Task: estimate the HSE06 ΔSCF on r2SCAN geometries result for an O atom (neighbours In at 2.09 Å (which has 4 O), In at 2.16 Å (6 O), In at 2.17 Å (6 O), In at 2.39 Å (6 O)) in InGaZnO4 quenched into the amorphous state at 3 K ps⁻¹ (defect-free, quenched sample 3) (remark: not checked against measurements; a learned potential made the glass).
Answer: O 1s binding energy relative to the average for oxygen in the defect-free film -0.42 eV